DFT results

crystal & symmetry & system & theory & remark & substitution energy [eV] \\
\hline
monoclinic AgMoZr6 & C2/m, No. 12 & Re on the Mo site, 1/4 substitution & HSE06 hybrid DFT & - & -0.79 \\
cubic WNiSrRaO6 & F-43m, No. 216 & S on the O site, 1/24 substitution & r²SCAN+rVV10 & not the ground state; doubtful: it includes the strain energy of another functional's geometry & 3.86 \\